Computed values

When a Cr substitutional on Ni (site 2 of 2) in alpha-nickel(II) molybdate (1-in-4 replacement) is calculated with GGA-PBEsol, the total magnetization of the cell is 8 Bohr magnetons and the largest local spin magnetic moment μ_spin is 2.241 Bohr magnetons.

We ran r²SCAN on CoNi2Zn in R-3m and found that its near-Fermi-level density of states (DOS, window half-width ≈ 0.2 eV) is 0.980 states/eV per atom, its Fermi-surface average of v_F is 3.316 10⁵ m/s, its spin polarisation near the Fermi level is -66.25 % and its largest local spin magnetic moment μ_spin is 1.989 Bohr magnetons.

When a neutral Se interstitial in monoclinic Pb8Se3Te5 in P2/m (32-atom supercell, referenced to the pure elements) is calculated with GGA-PBEsol, the E_form is 1.58 eV.

We ran GGA-PBEsol on cubic Cu2Sn3Pb in Pn-3m and found that its E_form is 0.06 eV per atom.

We ran HSE on a P substitutional on Sb in hexagonal Zr5Sb3Se in P63/mcm (1-in-12 replacement) and found that its near-Fermi-level density of states (DOS, window half-width ≈ 0.4 eV) is 0.465 states/eV per atom.

We ran rVV10 on tetragonal YAlSn2 in P4/mmm and found that its near-Fermi-level density of states (DOS, window half-width ≈ 0.4 eV) is 0.465 states/eV per atom.

We ran PET-OMat-S (machine-learned potential) on monoclinic Cu2AlGaBr8 in C2 and found that its arithmetic mean of the Voigt and Reuss shear moduli is 5.18 GPa, its Hill-averaged Young's modulus is 12.12 GPa, its maximum zone-centre phonon frequency ω_max of the modelled cell is 378.6 cm-1, its mixing enthalpy with respect to I-4 CuGaBr4 and I-4 CuAlBr4 is 0.033 meV per atom, its ν_H is 0.170 and its longitudinal acoustic velocity (polycrystalline average) is 1.881 km s⁻¹.

We ran r2SCAN+rVV10 on the (100) face of tetragonal Si7C in I-42m (10.3 Å thick film) and found that its γ_surf is 2.01 J/m2.

When a neutral vacant Mo site in orthorhombic molybdic anhydride (MoO3) in Pnna (32-atom cell, O-rich growth conditions) is calculated with HSE (remark: doubtful: it includes the strain energy of another functional's geometry), the E_form is 3.98 eV.

When a neutral In interstitial in monoclinic In2Ga2S3Te in Pm (32-atom supercell, referenced to the pure elements) is calculated with DFT-LDA (remark: doubtful: it relaxed to a cell whose proportions differ from the given one's by over 8%), the E_form is 1.70 eV.

We ran BEEF-vdW on a sheet of PbMn2Br6 and found that its ionisation energy is 6.56 eV.

We ran r²SCAN on monoclinic Ru2Ni6Si3Ge in Pm and found that its avg. distance from Ge to its 9 NNs is 2.435 Å and its avg. distance from Si to its 9 NNs is 2.380 Å.

When Ag2AlGaS2Te2 in C2 is calculated with HSE, the computed band gap is 1.83 eV.

We ran MACE-MPA-0 (machine-learned potential) on a neutral Ge vacancy (site 1 of 3) in Ge3Sb2SeTe5 in Cm (33-atom cell, from the pure elements) (remark: doubtful: it includes the strain energy of another functional's geometry) and found that its E_form is 0.33 eV.

When the (11-20) face of hexagonal LaNbSi3 in P63/mmc (12.4 Å thick film) is calculated with HSE, the near-Fermi-level density of states (DOS, window half-width ≈ 0.2 eV) is 0.505 states/eV per atom.

When the (010) face of orthorhombic FePt3Ni4 in Immm (3.7 Å thick film) is calculated with r²SCAN, the E_vac − E_F is 5.12 eV.

We ran HISS on a Nb substitutional on Hf in tetragonal Hf2AlGe4 in P-4m2 (1-in-8 replacement) and found that its near-Fermi-level density of states (DOS, window half-width ≈ 0.4 eV) is 0.206 states/eV per atom.

When a neutral Na-on-Li antisite in Na2Li2SrP2 in R-3m (49-atom cell, from the pure elements) is calculated with MACE-MPA-0+D3(BJ) (machine-learned potential), the E_form is 0.78 eV.

When a (11-20)-oriented film of In2Ga2P3As (about 10 Å thick, orientation given in the ordered crystal's axes, with antimony in place of the outermost arsenic) is calculated with HISS, the computed band gap is 2.09 eV.

We ran HSE on a neutral vacant Te site (site 1 of 2) in orthorhombic Cd5S2Te3 in Imm2 (calculated in a cell of 30 atoms) and found that its computed largest energy gap near the Fermi level is 1.550 eV and its computed E_gap (HOMO-LUMO) is 1.550 eV.

When orthorhombic BaGa2Se2Te2 in Cccm is calculated with r²SCAN, the a is 6.581 Å, the unit-cell edge length b is 11.92 Å and the c lattice constant is 11.80 Å.

When a 2D form of HfSn2Se6 is calculated with GAM, the conduction band minimum below the vacuum level is 5.64 eV.

We ran GGA-PBEsol on the (010) surface of NiYb in Pnma (9.7 Å film) and found that its E_vac − E_F is 3.29 eV.

We ran PBEsol+DMFT on tetragonal palladium monoselenide (PdSe) in P42/mmc and found that its long-time d-shell moment in the paramagnet (maximum over sites) is 0.000 Bohr magnetons, its largest instantaneous d-electron local moment is 0.814 Bohr magnetons and its m*/m_band is 1.039.